Computed values

Formula, Space group, Method, Remark, Average nearest-neighbor distance at the 6-coordinate Au site [Å]
LiAuCo2O4, C2/m, DFT-PBEsol, -, 2.562
CuAuO2, R-3m, DFT-PBEsol, doubtful, 2.211